| Formula | Symmetry | Case | Method | Remark | Result |
|---|---|---|---|---|---|
| boron phosphide | P-6m2 | started as WC type | PBE+D3(BJ) | - | density of states within about 0.2 eV of the Fermi level 0.294 states/eV per atom; mean Fermi velocity 15.27 10⁵ m/s; energy relative to the wurtzite structure 1245 meV/atom |
| ordered NiGe0.25Si0.75 | P21 | -4.5% biaxial strain in the (001) plane | GFN1-xTB (tight binding) | doubtful: it relaxed to a cell whose proportions differ from the given one's by over 8% | energy relative to the unstrained cell 15.53 meV/atom; mean in-plane stress, positive in tension -4.057 GPa |